Compound	Space group	Theory	Bulk modulus B [GPa]
Al2VF9	P-3m1	r2SCAN+U	128